Pt$_7$Ni$_2$ (space group P-31m, trigonal), (11-20) face, d$_{slab}$ = 4.7 Å by PBEsol → work function 5.70 eV
MgYPt$_4$Al$_2$ (space group R-3m, rhombohedral) by PBEsol → formation energy -0.99 eV per atom
Ca$_5$Ir$_3$S$_9$O$_3$ (space group P-62m, hexagonal) by SevenNet-l3i5 (machine-learned potential) (remark: doubtful: the cell and its end members may not have kept one structure) → energy of mixing from Ca5Ir3O12 and Ca5Ir3S12 in the P-62m structure 217.8 meV/atom
Ba3Al2GeSi (space group C2/c) by WC → density of states within about 0.4 eV of the Fermi level 0.520 states/eV per atom
Ca$_5$Au$_2$ (space group P-1, triclinic), Hf substituting for Ca (3-fold site), substituted fraction x = 1/20 by rMS-RPBEl → density of states within about 0.4 eV of the Fermi level 0.834 states/eV per atom
V$_3$Mn$_2$Co (space group P4/mmm, tetragonal), neutral Mn on the Co site, 24-atom supercell by r2SCAN+rVV10 (remark: doubtful) → density of states within about 0.4 eV of the Fermi level 0.767 states/eV per atom, spin polarisation near the Fermi level 1.40 %, net spin moment of the cell 4.865 μB, largest spin moment on one atom 2.536 μB
BaY$_2$O$_4$ (space group Cmcm, orthorhombic), F substituting for O (next to 2 Y), substituted fraction x = 1/16 by HSE06 → substitution energy 0.37 eV
TaVO$_5$ (space group Pnma, orthorhombic), Re substituting for Ta, substituted fraction x = 1/4 by r2SCAN (remark: doubtful) → substitution energy 5.54 eV
Zr2InAl (space group Pmmm), (110) surface, 7.5 Å film by SG4 → surface energy 1.59 J/m²
TaNb$_2$Ir (space group P4$_2$/mmc, tetragonal), neutral Ta monovacancy, 32-atom supercell by r2SCAN → density of states within about 0.4 eV of the Fermi level 0.666 states/eV per atom
Sn$_4$Ge$_3$ (space group P1, triclinic) by SCAN → density of states within about 0.4 eV of the Fermi level 0.103 states/eV per atom
Al$_2$AsSb (space group Cm, monoclinic), Sn substituting for Sb (site 1 of 3), substituted fraction x = 1/8 by r2SCAN → lattice constant a 7.835 Å, lattice constant b 25.32 Å, lattice constant c 3.838 Å, mean distance from the doped site to its 6 nearest neighbours 2.834 Å, change in volume per atom 0.195 %